With LAK on r2SCAN geometries, we obtain for an O atom (neighbours Ga at 1.84 Å (which has 4 O), Ga at 1.85 Å (4 O), In at 2.17 Å (3 O); 2.86 Å from the defect) at an O vacancy holding one H (charge 0; as H on metal; the missing O was bonded to 4 In; nearest metals In at 2.2 Å, In at 2.3 Å, In at 2.6 Å, In at 2.7 Å and Ga at 3.6 Å) in InGaZnO4 in a low-density amorphous state at 5.53 g/cm³ (remark: a learned potential made the glass; this form is never the stable one in HSE06) a s-orbital spin population in the atom's PAW sphere of 0.012 electrons and a p contribution to the atom's net spin in its projector augmented-wave (PAW) sphere of 0.062 electrons.